crystal; symmetry; system; functional; surface energy [J/m²]
Ca5S4Se (0 1 0) surface; C2/m, #12; film thickness 6.0 Å; PBEsol; 1.04